Simulation summary

β-Si3N4(0001) with 6.0 Cl and 6.0 NH per nm², etch step (*N)2(*NH)SiCl + HF(g) + NH3(g) → (*N)2SiClF + *NH2 + NH3(g) (HF breaking the Si-N back bond (to *NH), with NH3 as the proton's relay), 1.50 nm² cell / rev-vdW-DF2//r2SCAN+rVV10 (remark: not checked against measurements) / coadsorption energy E_coads of both reactant molecules (negative = bound) -0.93 eV
hydroxylated monoclinic HfO₂(1̄11) with 2.3 terminal and 2.3 bridging OH/nm², reaction Ni(CO)4 → Ni(CO)3* + CO (neutral ligand's displacement), 1.31 nm² cell / ωB97M-V//r2SCAN+rVV10 (remark: not checked against measurements) / pre-reaction adsorption energy, negative when bound -0.81 eV / energy of the separated products relative to the separated reactants 0.08 eV / overall reaction energy at the best site found, separated reactants to separated products -0.01 eV / reaction energy excluding product desorption (separated reactants to adsorbed products) -0.43 eV / energy cost of desorbing the gaseous product from the surface 0.51 eV